First-principles data

We ran Boltzmann equation in the hybrid HSE06 on Ca6Al2O in C2/m and found that its off-diagonal share of the lattice thermal conductivity at 300 K in an HSE06 BTE calculation is 13.30 % and its average frequency-normalised phonon broadening at 300 K at the HSE06 level is 4.5 %.
We ran r²SCAN, from the Fermi surface on A15 Ta3Sn and found that its average plasma frequency ω_p is 3.92 eV.